| Formula | Case | Functional | Reaction energy for hydrolysis to H2Te [eV per H₂O] |
|---|---|---|---|
| rock-salt SrTe | anion: Te | DFT-r2SCAN | 0.24 |